Calculated properties

Compound; System; Functional; Remark; ΔEB(Ta 4f7/2) relative to the substrate line [eV]
distorted, bare (100) slab of cubic TaN; "surface Ta atom (bonded to 5 N, and to O of the adsorbate; 0.2 Å below the adsorbate-free surface's top heavy atom) beside intact adsorbed MoOCl4, adsorption density 0.65 nm⁻²"; PBEsol ΔSCF on r²SCAN+rVV10 geometries; "its lab check passed, but had no case like this; the thin slab distorts; the surface is metastable, as it has a lower form; partly dissociated, with a bond stretched by over 18%; the slab is probably too thin, so it may be 0.4 eV off; at best metastable, as a reacted form is lower"; 0.09